formula & system & method & remark & nuclear quadrupole coupling constant C_Q of ¹⁷O [MHz] \\
\hline
a-InGaZnO$_{4}$ obtained at a quenching rate of 3 K ps⁻¹ & O atom (bonded to 1 In, 1 Ga and 1 Zn; 3.91 Å from the defect) at an O vacancy (charge +2; the missing O was bonded to 3 In; nearest metals In at 1.9 Å, In at 2.3 Å, In at 2.3 Å, Ga at 3.0 Å and Ga at 3.5 Å) & HSE06 on r²SCAN geometries & such values missed their lab check; a learned potential made the glass & -5.19 \\